Al3Ru7 (C2/m), external pressure of 8 GPa
functional: r2SCAN
longest distance from Ru to its first shell of neighbours: 3.077 Å
change in volume: -2.893 %

MoRu3 (Pmm2)
functional: r2SCAN
longest distance from Ru to its first shell of neighbours: 2.768 Å

Ru4Rh2NiAl7 (C2/m), at 6 GPa
functional: r2SCAN
longest distance from Ru to its first shell of neighbours: 2.966 Å
change in volume: -2.619 %

CoMoRu6 (Cmm2)
functional: r2SCAN
longest distance from Ru to its first shell of neighbours: 2.777 Å